Simulation summary

elementary step Al(CH3CH(CH2)CH3)Cl* → Cl* + Al(CH3CH(CH2)CH3)* on the Al/Ni termination of NiAl(110) by harmonic transition-state theory on rev-vdW-DF2 (remark: this method missed its lab check on barriers; no saddle was found on the path) => log10 of the forward rate constant in s⁻¹ (200 °C) 8.3, log10 of the forward rate constant in s⁻¹ (300 °C) 9.2, log10 of the forward rate constant in s⁻¹ (400 °C) 9.9, log10 of the backward rate constant in s⁻¹ (300 °C, per site at unit coverages) 13.1
CHC(a) → C2(a) + H(a) on the Si-terminated (10-12) face of NbSi2 by harmonic transition-state theory on rev-vdW-DF2 (remark: this method missed its lab check on barriers) => log10 of the forward rate constant in s⁻¹ (200 °C) -2.4, log10 of the forward rate constant in s⁻¹ (300 °C) 0.4, log10 of the forward rate constant in s⁻¹ (400 °C) 2.3, log10 of the backward rate constant in s⁻¹ (300 °C, per site at unit coverages) 4.9
CH3N(CH2)CHCHN(CH2)CH3_ad → CH3N(CH2)CHCN(CH2)CH3_ad + H_ad on δ-Ni2Si (100) (Ni-terminated, axes b < a < c) by harmonic transition-state theory on optB88-vdW//rev-vdW-DF2 (remark: the same calculation in rev-vdW-DF2 missed its lab check on barriers) => log10 of the forward rate constant in s⁻¹ (200 °C) 0.4, log10 of the forward rate constant in s⁻¹ (300 °C) 2.8, log10 of the forward rate constant in s⁻¹ (400 °C) 4.4, log10 of the backward rate constant in s⁻¹ (300 °C, per site at unit coverages) 9.4
the reaction CH3C(CH)O* + O* → CH3C(C)O* + OH* on Mo(110) by harmonic transition-state theory on r2SCAN+rVV10//rev-vdW-DF2 (remark: the same calculation in rev-vdW-DF2 missed its lab check on barriers) => log10 of the forward rate constant in s⁻¹ (200 °C, per site at unit coverages) -0.1, log10 of the forward rate constant in s⁻¹ (300 °C, per site at unit coverages) 2.2, log10 of the forward rate constant in s⁻¹ (400 °C, per site at unit coverages) 3.8, log10 of the backward rate constant in s⁻¹ (300 °C, per site at unit coverages) 9.3
reaction Ru(chd)(CO)3* → Ru(CO)3* + chd* on Ru(0001) precovered with 3.8 NH per nm², 1.59 nm² cell, chd: 1,3-cyclohexadiene by harmonic transition-state theory on optB88-vdW//rev-vdW-DF2 (remark: the same calculation in rev-vdW-DF2 missed its lab check on clean surfaces' barriers; the barrier may be too high, as the path starts above the reactants' lowest state; only an estimate, as no saddle converged; may be too fast, as any rise to the separated fragments isn't counted) => log10 of the forward rate constant in s⁻¹ (200 °C) -9.2, log10 of the forward rate constant in s⁻¹ (300 °C) -5.0, log10 of the forward rate constant in s⁻¹ (400 °C) -2.1, log10 of the reaction probability per collision from the gas (300 °C, if the layer doesn't block it) -0.1
surface reaction CF2C(O)CHC(CF2)O_ads → CF2C(O)CHC(CF)O_ads + F_ads on single-crystal Cu(111) by harmonic transition-state theory on RPBE//rev-vdW-DF2 => log10 of the forward rate constant in s⁻¹ (200 °C) 2.6, log10 of the forward rate constant in s⁻¹ (300 °C) 4.5, log10 of the forward rate constant in s⁻¹ (400 °C) 5.9, log10 of the backward rate constant in s⁻¹ (300 °C, per site at unit coverages) 6.1
cyclo[C(CH2CH3)CH2CH2CH2CH2]_ads → cyclo[C(CH2CH3)CH2CH2CH2CH]_ads + H_ads at the Al/Ir-terminated IrAl(110) surface by harmonic transition-state theory on rev-vdW-DF2 (remark: this method missed its lab check on barriers) => log10 of the forward rate constant in s⁻¹ (200 °C) 8.7, log10 of the forward rate constant in s⁻¹ (300 °C) 9.5, log10 of the forward rate constant in s⁻¹ (400 °C) 10.0, log10 of the backward rate constant in s⁻¹ (300 °C, per site at unit coverages) 1.0
SiBr3Cl* → SiBr3* + Cl* on Si-terminated TiSi(210) (b < c < a) by harmonic transition-state theory on RPBE//rev-vdW-DF2 (remark: the path may rise further; only an estimate, as no saddle converged; the reactant is unbound in this method, so this means little) => log10 of the forward rate constant in s⁻¹ (200 °C) 8.8, log10 of the forward rate constant in s⁻¹ (300 °C) 9.4, log10 of the forward rate constant in s⁻¹ (400 °C) 9.8
the reaction SiCl3OCH(CH3)2* → SiCl2OCH(CH3)2* + Cl* on Si/Ti-terminated C54-TiSi2(131) (axes a < b < c) by harmonic transition-state theory on RPBE//rev-vdW-DF2 (remark: the reactant is unbound in this method, so this means little) => log10 of the forward rate constant in s⁻¹ (200 °C) 10.5, log10 of the forward rate constant in s⁻¹ (300 °C) 10.9, log10 of the forward rate constant in s⁻¹ (400 °C) 11.2
dissociation of adsorbed WCl3 into WCl2* and Cl* on Si-terminated t-WSi2(112) (tetragonal) by harmonic transition-state theory on r2SCAN+rVV10//rev-vdW-DF2 (remark: the same calculation in rev-vdW-DF2 missed its lab check on barriers) => log10 of the forward rate constant in s⁻¹ (200 °C) 12.2, log10 of the forward rate constant in s⁻¹ (300 °C) 12.2, log10 of the forward rate constant in s⁻¹ (400 °C) 12.2, log10 of the backward rate constant in s⁻¹ (300 °C, per site at unit coverages) 7.9
the reaction CH3NH* → CH2NH* + H* on Si-terminated CoSi2(111) by harmonic transition-state theory on rev-vdW-DF2 (remark: this method missed its lab check on barriers) => log10 of the forward rate constant in s⁻¹ (200 °C) -0.2, log10 of the forward rate constant in s⁻¹ (300 °C) 2.1, log10 of the forward rate constant in s⁻¹ (400 °C) 3.8, log10 of the backward rate constant in s⁻¹ (300 °C, per site at unit coverages) 5.3
Ir(PF3)* → Ir* + PF3* on the Si-terminated IrSi(011) surface (b < a < c) by harmonic transition-state theory on RPBE//rev-vdW-DF2 => log10 of the forward rate constant in s⁻¹ (200 °C) -9.4, log10 of the forward rate constant in s⁻¹ (300 °C) -5.6, log10 of the forward rate constant in s⁻¹ (400 °C) -2.9, log10 of the backward rate constant in s⁻¹ (300 °C, per site at unit coverages) 3.3